tetragonal Fe2NiPd9 intermetallic in No. 123
functional: r²SCAN
Fe 3d PDOS at E_F (states/eV/Fe atom): 0.49
Ni 3d PDOS at E_F (states/eV/Ni atom): 1.48
Pd 4d PDOS at E_F (states/eV/Pd atom): 0.62

monoclinic palladium silver telluride (Pd8AgTe2) in No. 12
functional: r²SCAN
Pd 4d PDOS at E_F (states/eV/Pd atom): 0.38
Ag 4d PDOS at E_F (states/eV/Ag atom): 0.11
Te 5s PDOS at E_F (states/eV/Te atom): 0.049
Te 5p PDOS at E_F (states/eV/Te atom): 0.53

rhombohedral PtAg6 intermetallic in No. 166
functional: r²SCAN
Pt 5d PDOS at E_F (states/eV/Pt atom): 0.28
Ag 4d PDOS at E_F (states/eV/Ag atom): 0.040

monoclinic titanium iron palladium arsenide (Ti3Fe2Pd2As4) in No. 6
functional: r²SCAN
Ti 3d PDOS at E_F (states/eV/Ti atom): 0.47
Fe 3d PDOS at E_F (states/eV/Fe atom): 0.26
Pd 4d PDOS at E_F (states/eV/Pd atom): 0.093
As 4s PDOS at E_F (states/eV/As atom): 0.003
As 4p PDOS at E_F (states/eV/As atom): 0.062

trigonal BaYbZn2Sn2 intermetallic in No. 164
functional: r²SCAN
Ba 5d PDOS at E_F (states/eV/Ba atom): 0.21
Yb 5d PDOS at E_F (states/eV/Yb atom): 0.29
Yb 4f PDOS at E_F (states/eV/Yb atom): 0.70
Zn 3d PDOS at E_F (states/eV/Zn atom): 0.006
Sn 5s PDOS at E_F (states/eV/Sn atom): 0.011
Sn 5p PDOS at E_F (states/eV/Sn atom): 0.23

tetragonal Sc5Pt4Al intermetallic in No. 123
functional: r²SCAN
Sc 3d PDOS at E_F (states/eV/Sc atom): 0.57
Pt 5d PDOS at E_F (states/eV/Pt atom): 0.27
Al 3p PDOS at E_F (states/eV/Al atom): 0.28

AgSn3Se6 in R3
functional: r2SCAN+rVV10
Ag 4d PDOS at E_F (states/eV/Ag atom): 0.11
Sn 5s PDOS at E_F (states/eV/Sn atom): 0.42
Sn 5p PDOS at E_F (states/eV/Sn atom): 0.12
Se 4p PDOS at E_F (states/eV/Se atom): 0.60

monoclinic niobium oxide (NbO2) in No. 14
functional: r²SCAN
Nb 4d PDOS at E_F (states/eV/Nb atom): 0.18
O 2p PDOS at E_F (states/eV/O atom): 0.015

tetragonal BaMg4Ge2Si in No. 123
functional: r²SCAN
Ba 5d PDOS at E_F (states/eV/Ba atom): 0.085
Ge 4s PDOS at E_F (states/eV/Ge atom): 0.007
Ge 4p PDOS at E_F (states/eV/Ge atom): 0.19
Si 3p PDOS at E_F (states/eV/Si atom): 0.12

Tl-2212 (Tl2Ba2CaCu2O8)
functional: r2SCAN+U
Tl 6s PDOS at E_F (states/eV/Tl atom): 0.028
Tl 6p PDOS at E_F (states/eV/Tl atom): 0.008
Ba 5d PDOS at E_F (states/eV/Ba atom): 0.001
Ca 3d PDOS at E_F (states/eV/Ca atom): 0.003
Cu 3d PDOS at E_F (states/eV/Cu atom): 0.076
O 2p PDOS at E_F (states/eV/O atom): 0.091

TlEuOs2O8 in C2/c
functional: r²SCAN
Tl 6s PDOS at E_F (states/eV/Tl atom): 0.056
Tl 6p PDOS at E_F (states/eV/Tl atom): 0.041
Eu 5d PDOS at E_F (states/eV/Eu atom): 0.033
Eu 4f PDOS at E_F (states/eV/Eu atom): 2.53
Os 5d PDOS at E_F (states/eV/Os atom): 0.42
O 2p PDOS at E_F (states/eV/O atom): 0.12

monoclinic La8RuAg2 intermetallic in No. 12
functional: r²SCAN
La 5d PDOS at E_F (states/eV/La atom): 1.08
La 4f PDOS at E_F (states/eV/La atom): 0.11
Ru 4d PDOS at E_F (states/eV/Ru atom): 0.38
Ag 4d PDOS at E_F (states/eV/Ag atom): 0.060

trigonal Mn3Se2S4 in No. 156
functional: r2SCAN+rVV10
Mn 3d PDOS at E_F (states/eV/Mn atom): 0.12
Se 4p PDOS at E_F (states/eV/Se atom): 0.19
S 3p PDOS at E_F (states/eV/S atom): 0.17

trigonal Hf2NbMn8Al intermetallic in No. 156
functional: r²SCAN
Hf 5d PDOS at E_F (states/eV/Hf atom): 0.73
Nb 4d PDOS at E_F (states/eV/Nb atom): 1.10
Mn 3d PDOS at E_F (states/eV/Mn atom): 0.60
Al 3p PDOS at E_F (states/eV/Al atom): 0.20

monoclinic Y2Sc2BCl5 in No. 12
functional: r²SCAN
Y 4d PDOS at E_F (states/eV/Y atom): 0.72
Sc 3d PDOS at E_F (states/eV/Sc atom): 0.95
B 2p PDOS at E_F (states/eV/B atom): 0.061
Cl 3p PDOS at E_F (states/eV/Cl atom): 0.030

hexagonal CaRh2In9 intermetallic in No. 191
functional: r²SCAN
Ca 3d PDOS at E_F (states/eV/Ca atom): 0.27
Rh 4d PDOS at E_F (states/eV/Rh atom): 0.40
In 5s PDOS at E_F (states/eV/In atom): 0.081
In 5p PDOS at E_F (states/eV/In atom): 0.16

La6Au2PN in P21/c
functional: r2SCAN+rVV10
La 5d PDOS at E_F (states/eV/La atom): 0.83
La 4f PDOS at E_F (states/eV/La atom): 0.067
Au 5d PDOS at E_F (states/eV/Au atom): 0.062
P 3p PDOS at E_F (states/eV/P atom): 0.071
N 2p PDOS at E_F (states/eV/N atom): 0.051

PrCuPb in P63/mmc
functional: r²SCAN
Pr 5d PDOS at E_F (states/eV/Pr atom): 0.49
Cu 3d PDOS at E_F (states/eV/Cu atom): 0.061
Pb 6s PDOS at E_F (states/eV/Pb atom): 0.005
Pb 6p PDOS at E_F (states/eV/Pb atom): 0.11

rhombohedral Sr3Rh2Cu intermetallic in No. 167
functional: r²SCAN
Sr 4d PDOS at E_F (states/eV/Sr atom): 0.31
Rh 4d PDOS at E_F (states/eV/Rh atom): 0.92
Cu 3d PDOS at E_F (states/eV/Cu atom): 0.26

monoclinic In2GaBi intermetallic in No. 11
functional: r2SCAN+rVV10
In 5s PDOS at E_F (states/eV/In atom): 0.085
In 5p PDOS at E_F (states/eV/In atom): 0.34
Ga 4s PDOS at E_F (states/eV/Ga atom): 0.087
Ga 4p PDOS at E_F (states/eV/Ga atom): 0.31
Bi 6s PDOS at E_F (states/eV/Bi atom): 0.039
Bi 6p PDOS at E_F (states/eV/Bi atom): 0.50

monoclinic Ag6Ga2Sn intermetallic in No. 15
functional: r²SCAN
Ag 4d PDOS at E_F (states/eV/Ag atom): 0.050
Ga 4s PDOS at E_F (states/eV/Ga atom): 0.10
Ga 4p PDOS at E_F (states/eV/Ga atom): 0.43
Sn 5s PDOS at E_F (states/eV/Sn atom): 0.080
Sn 5p PDOS at E_F (states/eV/Sn atom): 0.38

tetragonal barium chromium arsenide (BaCr2As2) in No. 139
functional: r²SCAN
Ba 5d PDOS at E_F (states/eV/Ba atom): 0.16
Cr 3d PDOS at E_F (states/eV/Cr atom): 0.86
As 4s PDOS at E_F (states/eV/As atom): 0.023
As 4p PDOS at E_F (states/eV/As atom): 0.37

monoclinic neodymium palladium scandium telluride (NdPdScTe3) in No. 11
functional: r2SCAN+rVV10
Nd 5d PDOS at E_F (states/eV/Nd atom): 0.085
Pd 4d PDOS at E_F (states/eV/Pd atom): 0.072
Sc 3d PDOS at E_F (states/eV/Sc atom): 0.086
Te 5s PDOS at E_F (states/eV/Te atom): 0.001
Te 5p PDOS at E_F (states/eV/Te atom): 0.037

As16Te3 in R-3m
functional: r2SCAN+rVV10
As 4s PDOS at E_F (states/eV/As atom): 0.016
As 4p PDOS at E_F (states/eV/As atom): 0.077
Te 5s PDOS at E_F (states/eV/Te atom): 0.007
Te 5p PDOS at E_F (states/eV/Te atom): 0.063

orthorhombic Fe3Co2Ir intermetallic in No. 65
functional: r²SCAN
Fe 3d PDOS at E_F (states/eV/Fe atom): 0.72
Co 3d PDOS at E_F (states/eV/Co atom): 0.21
Ir 5d PDOS at E_F (states/eV/Ir atom): 0.27

orthorhombic Nd2Zn5Sn intermetallic in No. 63
functional: r²SCAN
Nd 5d PDOS at E_F (states/eV/Nd atom): 0.89
Zn 3d PDOS at E_F (states/eV/Zn atom): 0.008
Sn 5s PDOS at E_F (states/eV/Sn atom): 0.008
Sn 5p PDOS at E_F (states/eV/Sn atom): 0.20

La3Mn2N6 in I4/mmm
functional: r²SCAN
La 5d PDOS at E_F (states/eV/La atom): 0.073
La 4f PDOS at E_F (states/eV/La atom): 0.055
Mn 3d PDOS at E_F (states/eV/Mn atom): 0.39
N 2p PDOS at E_F (states/eV/N atom): 0.42

monoclinic platinum bismuth antimonide (Pt2Bi3Sb) in No. 4
functional: r2SCAN+rVV10
Pt 5d PDOS at E_F (states/eV/Pt atom): 0.11
Bi 6s PDOS at E_F (states/eV/Bi atom): 0.025
Bi 6p PDOS at E_F (states/eV/Bi atom): 0.26
Sb 5s PDOS at E_F (states/eV/Sb atom): 0.030
Sb 5p PDOS at E_F (states/eV/Sb atom): 0.21

tetragonal lanthanum titanium nitride (LaTiN2) in No. 129
functional: r²SCAN
La 5d PDOS at E_F (states/eV/La atom): 0.58
La 4f PDOS at E_F (states/eV/La atom): 0.095
Ti 3d PDOS at E_F (states/eV/Ti atom): 0.49
N 2p PDOS at E_F (states/eV/N atom): 0.057

hexagonal Mg5ZnIn2 intermetallic in No. 194
functional: r²SCAN
Zn 3d PDOS at E_F (states/eV/Zn atom): 0.010
In 5s PDOS at E_F (states/eV/In atom): 0.037
In 5p PDOS at E_F (states/eV/In atom): 0.45

orthorhombic barium gold arsenide (Ba2Au3As) in No. 69
functional: r²SCAN
Ba 5d PDOS at E_F (states/eV/Ba atom): 0.38
Au 5d PDOS at E_F (states/eV/Au atom): 0.072
As 4s PDOS at E_F (states/eV/As atom): 0.016
As 4p PDOS at E_F (states/eV/As atom): 0.41

Ca3La5Se8 in R-3m
functional: r2SCAN+rVV10
Ca 3d PDOS at E_F (states/eV/Ca atom): 0.19
La 5d PDOS at E_F (states/eV/La atom): 0.82
La 4f PDOS at E_F (states/eV/La atom): 0.15
Se 4p PDOS at E_F (states/eV/Se atom): 0.056